We ran transition-state theory on rev-vdW-DF2//r²SCAN+rVV10 (no better than guessing on published processes) on the initial uptake of (1-ethyl-1,4-cyclohexadiene)(ethylbenzene)ruthenium after the inhibitor ethanol (100 Pa; a layer with a one-molecule gap in each cell wherever it stays) on pristine TiN(100) against an amorphous SiO2 surface carrying 4.1 OH groups per nm² (p_precursor = 10 Pa) (remark: this method missed its lab check on sticking probabilities; first steps on ideal surfaces, not a film's selectivity; one patch of a glass that a learned potential made; the limits are for a further step that takes 1 s or no time; the reference surface relaxed to a lower form; the slab has a lower form; this approach missed its lab check on selectivity; uptake on SiO2 is rough; uptake on TiN(100) may be too low) and found that its lower bound on log₁₀(r_TiN(100)/r_SiO2) at 150 °C is -48.7, its lower bound on log₁₀(r_TiN(100)/r_SiO2) at 250 °C is -39.4, its lower bound on log₁₀(r_TiN(100)/r_SiO2) at 350 °C is -32.9, its upper estimate of the log10 relative uptake rate, TiN (100) versus SiO2, at 150 °C is -42.6, its upper estimate of the log10 relative uptake rate, TiN (100) versus SiO2, at 250 °C is -31.6 and its upper estimate of the log10 relative uptake rate, TiN (100) versus SiO2, at 350 °C is -25.7.